| crystal | case | theory | remark | E(0/-1) − EV, with EV of Si [eV] | trap depth below the Si conduction band, 0/-1 transition [eV] | thermodynamic transition level ε(0/-1) relative to the valence band maximum of amorphous SiO2 [eV] | (0/-1) charge transition level below the CBM of amorphous SiO2 [eV] |
|---|---|---|---|---|---|---|---|
| a Si dangling bond (backed by three O) near the interface of nitrided SiO2 on Si(001) | 5.9 Å into the amorphous SiO2 from interface 1 | HSE | one site in one model; one charge is only metastable; this method missed its lab check | 1.85 | -0.72 | 5.63 | 1.84 |